With DFT (PBEsol), we obtain for a neutral arsenic interstitial in AsP3 [R3] (36-atom simulation cell) a calculated gap between the highest occupied and lowest unoccupied levels of 0.000 eV.

Calculations on tungsten at the scandium position in ScRhZn4 [F-43m] (on 1 of 4 sublattice sites) with optB88-vdW yield a calculated gap between the highest occupied and lowest unoccupied levels of 0.000 eV.

With DD-r2SCANH, we obtain for Cd substituting for Mo (4-fold site) in β′-MoO3 [P21/c] (1 in 8) a calculated gap between the highest occupied and lowest unoccupied levels of 1.298 eV, a total magnetic moment per cell of 4 Bohr magnetons and a maximum site-projected spin moment of 1.188 Bohr magnetons.

With DFT-LDA, we obtain for a neutral vacant germanium site (site 1 of 4) in ordered Ge0.875Si0.125 [P-4m2] (32-atom simulation cell) a calculated gap between the highest occupied and lowest unoccupied levels of 0.000 eV.

Calculations on carbon at the arsenic position in In4P2AsSb [I-4] (on 1 of 5 sublattice sites) with DFT (PBEsol) yield a calculated gap between the highest occupied and lowest unoccupied levels of 0.000 eV.

With DFT (PBEsol), we obtain for ordered In0.75Ga0.25Sb [I-42m] a calculated gap between the highest occupied and lowest unoccupied levels of 0.000 eV.

With HSE12, we obtain for germanium at the boron position (site 2 of 2) in Ba5B4O10F2 [C2/c] (on 1 of 8 sublattice sites) a calculated gap between the highest occupied and lowest unoccupied levels of 2.589 eV, a total magnetic moment per cell of 1 Bohr magnetons and a maximum site-projected spin moment of 0.142 Bohr magnetons.

With DFT (PBEsol), we obtain for Cu6SnWSe8 [F-43m] a calculated gap between the highest occupied and lowest unoccupied levels of 0.018 eV.

With HSE06 hybrid DFT, we obtain for sulfur at the phosphorus position in In3AlP2Sb2 [Amm2] (S doping level: 25%) a calculated gap between the highest occupied and lowest unoccupied levels of 0.000 eV.

Calculations on iridium at the nickel position in BaNiO3 (barium nickel trioxide) [P63mc] (on 1 of 6 sublattice sites) with HISS yield a calculated gap between the highest occupied and lowest unoccupied levels of 2.766 eV, a total magnetic moment per cell of 1 Bohr magnetons and a maximum site-projected spin moment of 0.626 Bohr magnetons.

With DFT (PBEsol), we obtain for copper at the magnesium position in Mg6SnO8 [Fm-3m] (on 1 of 24 sublattice sites) a calculated gap between the highest occupied and lowest unoccupied levels of 0.174 eV.

With HSE06 hybrid DFT, we obtain for Pt substituting for Sn in L12 Pd3Sn [Pm-3m] (1 in 8) a calculated gap between the highest occupied and lowest unoccupied levels of 0.000 eV.

Calculations on yttrium at the magnesium position in antifluorite magnesium methanide (on 1 of 32 sublattice sites) with HSE06 hybrid DFT yield a calculated gap between the highest occupied and lowest unoccupied levels of 0.000 eV.

Calculations on Cu2CdGeSTe3 [Cm] with HSE06 hybrid DFT yield a calculated gap between the highest occupied and lowest unoccupied levels of 0.843 eV.

With HSE06 hybrid DFT, we obtain for a neutral vacant gold site in RbAu3Si [R3] (35-atom simulation cell) a calculated gap between the highest occupied and lowest unoccupied levels of 0.000 eV.

With PBE0, we obtain for a neutral vacant hydrogen site (site 3 of 3) in LiH3NI [P21] (24-atom simulation cell) a calculated gap between the highest occupied and lowest unoccupied levels of 3.341 eV and a total magnetic moment per cell of 1 Bohr magnetons.